Computed values

hafnium adatom on copper (100)
functional: r2SCAN+rVV10
energy change when the adatom swaps with a surface atom: -1.174 eV

single Ru adatom atop a coherently strained Co monolayer on Ru(0001)
functional: PBEsol
remark: the adatom is metastable, as it's lower once it enters or rearranges the surface; it's partly embedded in the top layer; functionals disagree on its spin; the added element's arrangement is assumed
energy change when the adatom swaps with a surface atom: -0.485 eV